r2SCAN+rVV10 gives Mg2WSe4 (Cm) a heat of formation of -1.04 eV atom⁻¹. r2SCAN+rVV10 gives Er(OH)Se (P213) (remark: 4f levels left out) a calculated E_g^dir of 4.01 eV. r2SCAN+rVV10 gives magnesium bismuthate (P4_2/mnm, No. 136) a heat of formation of -1.45 eV atom⁻¹. r2SCAN meta-GGA gives the (110) surface of Fe4NiPd3 (I4/mmm) a surface energy of 2.04 J m-2.